At the r2SCAN, against HSE06's band edges level, a C dopant on a N site in orthorhombic FNTh (space group Pnma, No. 62) shows an acceptor-related emission peak energy of 2.25 eV and a classical carrier capture barrier ΔEb of 1.98 eV.